| Compound | Symmetry | Case | Method | Remark | Result |
|---|---|---|---|---|---|
| Mn₈B₃C | P422, no. 89 | - | HSE06 | - | density of states within about 0.4 eV of the Fermi level 0.593 states/eV per atom |
| In₅Cl₂Br₃ | C2/m, no. 12 | - | BEEF-vdW | doubtful | hole mass (harmonic mean over directions) 0.413 m_e |
| YPdGe2 | R-3m | - | MACE-MPA-0 (machine-learned potential) | without LO-TO splitting | highest zone-center phonon 198 cm⁻¹ |
| In₃AlAs₃Sb | Pmm2, no. 25 | at p = 0.5 GPa | N12-SX | - | calculated band gap 0.63 eV |